According to LDA, monoclinic ordered PtS0.4Se1.2Te0.4 (Cm) has a density of states within about 0.4 eV of the Fermi energy of 0.281 states/eV per atom.